DFT results

HSE06@PBE run on MgZnSn2O6 [R3], +3.6% biaxial strain in the (0001) plane, other dimensions held finished: theoretical E_g (direct) = 3.286 eV
HSE06@PBE run on Ba2LaNbO6 [C2/m], -1.2% biaxial strain in the (001) plane finished: theoretical E_g (direct) = 5.147 eV